[LDA] Cs2TaI6 (space group Fm-3m, cubic), Te-on-I substitution, site fraction 1/24: DOS near E_F (about ±0.4 eV) = 0.652 states/eV per atom
[MGGAC] PNO (space group P32, trigonal), Si-on-P substitution, site fraction 1/18: net spin magnetization integrated over the cell = 1.002 μ_B, maximum local spin moment = 0.446 μ_B
[GAM] Ni2In3 (space group P-3m1, trigonal), Mn-on-In substitution (11-fold site), site fraction 1/18 (remark: doubtful: the average over energy may be far from the value at the Fermi level itself, and can even change the other way): DOS near E_F (about ±0.4 eV) = 0.378 states/eV per atom
[r2SCAN] Mg3Au2Zn2 (space group Cmmm, orthorhombic), neutral interstitial H, 28-atom host supercell, chemical potentials taken from the elemental phases: defect formation enthalpy ΔH_f = 0.56 eV
[r2SCAN] Zr2Se3Te, neutral Se-site vacancy (site 3 of 3) in a sheet, 24-atom host supercell, chemical potentials taken from the elemental phases: defect formation enthalpy ΔH_f = 3.05 eV
[r²SCAN+rVV10] MgNi4As2 (space group P42/mnm, tetragonal): formation energy from the elements = -0.33 eV per atom
[N12] K2V2HF3Cl4 (space group Fmmm, orthorhombic): magnetic moment = 0.33 Bohr magnetons per atom
[RS-DDH] β-cristobalite-type GeO2 (space group I-42d, tetragonal): calculated E_g = 7.72 eV; vs experiment: GeO2 (rutile, P42/mnm): band gap 4.68 eV